Simulation summary

When an interstitial H atom next to an interstitial H atom in magnesium oxide (charge -1, spin 1/2, about D2h symmetry, nucleus: Mg with 1 H at 2.04 Å and 6 O at 2.04 to 2.19 Å, 2.04 Å from the atom with the most spin, mean of 4 alike) is calculated with DD-PBE0 on HSE06 geometries (remark: this charge is never the stable one), the e²qQ/h for ²⁵Mg is -4.38 MHz and the Voronoi spin population of the atom is 0.011 electrons.